Rb4Pd2PoSe2S (space group Pmm2), wavelength: 589 | HSE06 with independent particles | ion-clamped IPA dielectric constant computed on HSE06 bands: 6.29
kesterite Cu₂ZnGeS₄ | HSE06 with independent particles | ion-clamped IPA dielectric constant computed on HSE06 bands: 6.21 | HSE06 absorption coefficient at 193 nm: 85.17 per μm [lab value: Cu2ZnGeS4 (phase not stated): electronic permittivity 6.3 (Sellmeier extrapolation to infinite wavelength, spectroscopic ellipsometry)]
CuAlGeSiAs₄ (space group Pc) | HSE06 with independent particles | ion-clamped IPA dielectric constant computed on HSE06 bands: 10.63 | HSE06 absorption coefficient at 193 nm: 167.89 per μm
MnNbTe (manganese niobium telluride) (space group F-43m), wavelength: 589 | HSE06 with independent particles | ion-clamped IPA dielectric constant computed on HSE06 bands: 20.59